Mg3TeSe2 (Cc)
functional: Boltzmann equation in r²SCAN+rVV10
proportion of κ_lat due to interband phonon tunnelling at room temperature (r2SCAN with vdW interactions): 1.19 %
ratio of largest to smallest principal lattice thermal conductivity at room temperature from the phonon Boltzmann equation at the r²SCAN level: 1.17
lattice thermal conductivity along the least conductive direction at room temperature (BTE, r2SCAN): 8.75 W m-1 K-1
mean phonon Γ/ω (r2SCAN+vdW, 300 K): 0.7 %
directionally averaged lattice thermal conductivity κL at room temperature from the r2SCAN phonon BTE: 9.67 W m-1 K-1

CuGaSeS (I212121)
functional: Boltzmann equation in r²SCAN+rVV10
proportion of κ_lat due to interband phonon tunnelling at room temperature (r2SCAN with vdW interactions): 1.49 %
ratio of largest to smallest principal lattice thermal conductivity at room temperature from the phonon Boltzmann equation at the r²SCAN level: 1.10
lattice thermal conductivity along the least conductive direction at room temperature (BTE, r2SCAN): 7.28 W m-1 K-1
mean phonon Γ/ω (r2SCAN+vdW, 300 K): 2.0 %
directionally averaged lattice thermal conductivity κL at room temperature from the r2SCAN phonon BTE: 7.68 W m-1 K-1

K₂Te₂Zn (Ibam)
functional: Boltzmann equation in r²SCAN+rVV10
proportion of κ_lat due to interband phonon tunnelling at room temperature (r2SCAN with vdW interactions): 8.20 %
ratio of largest to smallest principal lattice thermal conductivity at room temperature from the phonon Boltzmann equation at the r²SCAN level: 2.14
lattice thermal conductivity along the least conductive direction at room temperature (BTE, r2SCAN): 0.76 W m-1 K-1
mean phonon Γ/ω (r2SCAN+vdW, 300 K): 3.2 %
directionally averaged lattice thermal conductivity κL at room temperature from the r2SCAN phonon BTE: 1.11 W m-1 K-1

Br₈LiMn₃ (R3̄m)
functional: Boltzmann equation in r²SCAN+rVV10
proportion of κ_lat due to interband phonon tunnelling at room temperature (r2SCAN with vdW interactions): 18.07 %
mean phonon Γ/ω (r2SCAN+vdW, 300 K): 7.8 %

Se₃TeZn₄ (R3m)
functional: Boltzmann equation in r²SCAN+rVV10
proportion of κ_lat due to interband phonon tunnelling at room temperature (r2SCAN with vdW interactions): 1.60 %
ratio of largest to smallest principal lattice thermal conductivity at room temperature from the phonon Boltzmann equation at the r²SCAN level: 1.28
lattice thermal conductivity along the least conductive direction at room temperature (BTE, r2SCAN): 10.22 W m-1 K-1
mean phonon Γ/ω (r2SCAN+vdW, 300 K): 1.0 %
directionally averaged lattice thermal conductivity κL at room temperature from the r2SCAN phonon BTE: 12.13 W m-1 K-1

Ba₃S₇Th (Imm2)
functional: Boltzmann equation in r²SCAN+rVV10
proportion of κ_lat due to interband phonon tunnelling at room temperature (r2SCAN with vdW interactions): 4.12 %
ratio of largest to smallest principal lattice thermal conductivity at room temperature from the phonon Boltzmann equation at the r²SCAN level: 1.51
lattice thermal conductivity along the least conductive direction at room temperature (BTE, r2SCAN): 2.18 W m-1 K-1
mean phonon Γ/ω (r2SCAN+vdW, 300 K): 1.9 %
directionally averaged lattice thermal conductivity κL at room temperature from the r2SCAN phonon BTE: 2.79 W m-1 K-1

PrS₃Sc (Pnma)
functional: Boltzmann equation in r²SCAN+rVV10
proportion of κ_lat due to interband phonon tunnelling at room temperature (r2SCAN with vdW interactions): 9.83 %
ratio of largest to smallest principal lattice thermal conductivity at room temperature from the phonon Boltzmann equation at the r²SCAN level: 1.37
lattice thermal conductivity along the least conductive direction at room temperature (BTE, r2SCAN): 2.33 W m-1 K-1
mean phonon Γ/ω (r2SCAN+vdW, 300 K): 1.8 %
directionally averaged lattice thermal conductivity κL at room temperature from the r2SCAN phonon BTE: 2.75 W m-1 K-1

Cu2HgSiTe2Se2 (C2)
functional: Boltzmann equation in r²SCAN+rVV10
proportion of κ_lat due to interband phonon tunnelling at room temperature (r2SCAN with vdW interactions): 5.56 %
ratio of largest to smallest principal lattice thermal conductivity at room temperature from the phonon Boltzmann equation at the r²SCAN level: 1.45
lattice thermal conductivity along the least conductive direction at room temperature (BTE, r2SCAN): 1.20 W m-1 K-1
mean phonon Γ/ω (r2SCAN+vdW, 300 K): 3.2 %
directionally averaged lattice thermal conductivity κL at room temperature from the r2SCAN phonon BTE: 1.55 W m-1 K-1

AgAsIn₂Se₂ (I4̄m2)
functional: Boltzmann equation in r²SCAN+rVV10
proportion of κ_lat due to interband phonon tunnelling at room temperature (r2SCAN with vdW interactions): 7.30 %
mean phonon Γ/ω (r2SCAN+vdW, 300 K): 4.7 %

Al₄GaSb₅ (Imm2)
functional: Boltzmann equation in r²SCAN+rVV10
proportion of κ_lat due to interband phonon tunnelling at room temperature (r2SCAN with vdW interactions): 0.46 %
ratio of largest to smallest principal lattice thermal conductivity at room temperature from the phonon Boltzmann equation at the r²SCAN level: 1.28
lattice thermal conductivity along the least conductive direction at room temperature (BTE, r2SCAN): 32.62 W m-1 K-1
mean phonon Γ/ω (r2SCAN+vdW, 300 K): 0.3 %
directionally averaged lattice thermal conductivity κL at room temperature from the r2SCAN phonon BTE: 37.02 W m-1 K-1

TbScS3 (Pnma)
functional: Boltzmann equation in r²SCAN+rVV10
proportion of κ_lat due to interband phonon tunnelling at room temperature (r2SCAN with vdW interactions): 12.1 %
ratio of largest to smallest principal lattice thermal conductivity at room temperature from the phonon Boltzmann equation at the r²SCAN level: 1.17
lattice thermal conductivity along the least conductive direction at room temperature (BTE, r2SCAN): 2.21 W m-1 K-1
mean phonon Γ/ω (r2SCAN+vdW, 300 K): 2.1 %
directionally averaged lattice thermal conductivity κL at room temperature from the r2SCAN phonon BTE: 2.39 W m-1 K-1

HgSnTe₄Tl₂ (I4̄2m)
functional: Boltzmann equation in r²SCAN+rVV10
proportion of κ_lat due to interband phonon tunnelling at room temperature (r2SCAN with vdW interactions): 22.32 %
ratio of largest to smallest principal lattice thermal conductivity at room temperature from the phonon Boltzmann equation at the r²SCAN level: 1.83
lattice thermal conductivity along the least conductive direction at room temperature (BTE, r2SCAN): 0.24 W m-1 K-1
mean phonon Γ/ω (r2SCAN+vdW, 300 K): 7.9 %
directionally averaged lattice thermal conductivity κL at room temperature from the r2SCAN phonon BTE: 0.30 W m-1 K-1

Cu2HgSiTe3S (Cm)
functional: Boltzmann equation in r²SCAN+rVV10
proportion of κ_lat due to interband phonon tunnelling at room temperature (r2SCAN with vdW interactions): 5.97 %
ratio of largest to smallest principal lattice thermal conductivity at room temperature from the phonon Boltzmann equation at the r²SCAN level: 1.48
lattice thermal conductivity along the least conductive direction at room temperature (BTE, r2SCAN): 1.00 W m-1 K-1
mean phonon Γ/ω (r2SCAN+vdW, 300 K): 3.6 %
directionally averaged lattice thermal conductivity κL at room temperature from the r2SCAN phonon BTE: 1.28 W m-1 K-1

AgInTe₄Zn₂ (I4̄2m)
functional: Boltzmann equation in r²SCAN+rVV10
proportion of κ_lat due to interband phonon tunnelling at room temperature (r2SCAN with vdW interactions): 2.39 %
ratio of largest to smallest principal lattice thermal conductivity at room temperature from the phonon Boltzmann equation at the r²SCAN level: 1.14
lattice thermal conductivity along the least conductive direction at room temperature (BTE, r2SCAN): 3.33 W m-1 K-1
mean phonon Γ/ω (r2SCAN+vdW, 300 K): 1.8 %
directionally averaged lattice thermal conductivity κL at room temperature from the r2SCAN phonon BTE: 3.64 W m-1 K-1

AgCuHgS₄Si (I4̄)
functional: Boltzmann equation in r²SCAN+rVV10
proportion of κ_lat due to interband phonon tunnelling at room temperature (r2SCAN with vdW interactions): 20.5 %
ratio of largest to smallest principal lattice thermal conductivity at room temperature from the phonon Boltzmann equation at the r²SCAN level: 1.83
lattice thermal conductivity along the least conductive direction at room temperature (BTE, r2SCAN): 0.44 W m-1 K-1
mean phonon Γ/ω (r2SCAN+vdW, 300 K): 4.9 %
directionally averaged lattice thermal conductivity κL at room temperature from the r2SCAN phonon BTE: 0.68 W m-1 K-1

Ge₃Te₄ (R3̄m)
functional: Boltzmann equation in r²SCAN+rVV10
proportion of κ_lat due to interband phonon tunnelling at room temperature (r2SCAN with vdW interactions): 8.85 %
mean phonon Γ/ω (r2SCAN+vdW, 300 K): 2.6 %